Computed values

[DFT-HSE06] Ti4ZnN3 (#194), Bi dopant on a Ti site (BiTi) (6-fold site), x_Bi = 3.12%: mean density of states in a window of roughly ±0.4 eV centred on E_F = 0.342 states/eV per atom
[r²SCAN+rVV10] WTi3O8 (#25), neutral O vacancy (VO) (site 1 of 6), 24 atoms per supercell: mean density of states in a window of roughly ±0.4 eV centred on E_F = 0.030 states/eV per atom, net spin magnetization integrated over the cell = 0.000 μB, highest spin moment of any atom = 0.000 μB
[BLYP] Sc3Hf5N8 (R-3m): mean density of states in a window of roughly ±0.4 eV centred on E_F = 0.263 states/eV per atom
[SCAN+rVV10] TiW3 (#225), neutral Ti vacancy (VTi), 32 atoms per supercell: mean density of states in a window of roughly ±0.4 eV centred on E_F = 0.729 states/eV per atom
[rVV10] ordered RhAs0.5Sb0.5 (#14), Bi dopant on an As site (BiAs), x_Bi = 25%: mean density of states in a window of roughly ±0.4 eV centred on E_F = 0.520 states/eV per atom
[vdW-DF-C09] W2N3 (P63/mmc), P substituting for N (3-fold site), 1 in 24: mean density of states in a window of roughly ±0.4 eV centred on E_F = 0.363 states/eV per atom
[DFT-PBEsol] Ti4NbCN4 (#139), neutral N vacancy (VN) (next to 6 Ti), 50 atoms per supercell: mean density of states in a window of roughly ±0.4 eV centred on E_F = 0.405 states/eV per atom
[rMS-RPBEl] ordered Mo0.5W0.5PO4F (#2): mean density of states in a window of roughly ±0.4 eV centred on E_F = 0.251 states/eV per atom, spin polarization around the Fermi energy = -41.46 %, highest spin moment of any atom = 2.121 μB
[HISS] Nb4VC5 (#12), Si dopant on a C site (Si_C) (next to 4 Nb and 2 V), 1 of 15 replaced: mean density of states in a window of roughly ±0.4 eV centred on E_F = 0.244 states/eV per atom
[DFT-HSE06] Ti2WSi2 (#127): mean density of states in a window of roughly ±0.4 eV centred on E_F = 0.322 states/eV per atom
[DFT-PBEsol] Y3Ir2In4 (#174), neutral H interstitial (H_i), 27 atoms per supercell: mean density of states in a window of roughly ±0.4 eV centred on E_F = 0.544 states/eV per atom
[HSE12s] TaMoS4 (#160), Bi dopant on a Ta site (BiTa), 1 of 4 replaced: mean density of states in a window of roughly ±0.4 eV centred on E_F = 0.145 states/eV per atom